First-principles data

Within DFT (PBEsol), In2AlGa5P6Sb2 (Pm) is found to have a formation energy from the elements of -0.22 eV atom⁻¹.
Within SevenNet-0 (machine-learned potential), Lu3O8 (P-62m) (using the U3O8 cell parameters) (remark: without LO-TO splitting) is found to have a highest Γ-point phonon frequency of 480 1/cm.
Mg2Cu4SiGeS6Se2 (Cm) (at 5 GPa) was studied in LAK, where its harmonic mean of the directional hole effective masses equals 0.717 m₀.
B7As3Sb4 (R3) (-2.4% biaxial strain in the (0001) plane) was studied in DFT (PBEsol), where its calculated lowest direct bandgap equals 1.637 eV.
Within r2SCAN meta-GGA, SnGeSi6 (I-4) is found to have an atomic volume of 22.0 Å³/atom.
Pt2CoAl3 (P4/mmm) was studied in MACE-MPA-0 (machine-learned potential), where its shear modulus (VRH average) equals 63.15 GPa, its Young's modulus E in the Hill approximation equals 171.8 GPa, its single-crystal elastic constant C11 equals 284.2 GPa, its single-crystal elastic constant C12 equals 148.9 GPa, its single-crystal elastic constant C13 equals 184.1 GPa and its single-crystal elastic constant C33 equals 243.4 GPa.
MoRuCo (P63/mmc) (+1.5% uniaxial strain along [1-100]) was studied in vdW-DF2, where its near-Fermi-level density of states (DOS, window half-width ≈ 0.2 eV) equals 0.834 states/eV per atom, its E_strained − E_unstrained equals 2.843 meV per atom and its uniaxial normal stress (compression negative) equals 4.430 GPa.
trirutile LiNbWO6 was studied in r2SCAN meta-GGA, where its onset of the high-absorption region (α ≥ 10/μm) equals 3.596 eV, its optical reflectivity at a wavelength of 589 nm equals 18.53 %, its n at 589 nm equals 2.511, its extinction coefficient at 589 nm equals 0.000, its n at 193 nm equals 1.353 and its extinction coefficient at 193 nm equals 1.250.